clean Ir(111), surface Ir atom (bonded to H and 9 Ir, and to Si of the adsorbate; 0.1 Å above the adsorbate-free surface's top heavy atom; one of 3 alike) beside reacted SiH3(NiPr2) (split into C6H14NSi (on Ir) and 3 × H (on Ir)), surface coverage 0.98 nm⁻² by r²SCAN+rVV10 (remark: other products may be lower) => Ir–H bond length 1.79 Å, smallest bonded Ir–Ir distance 2.71 Å, Ir-Ir bond length (max) 2.83 Å, Ir–Si(ads) bond length 2.29 Å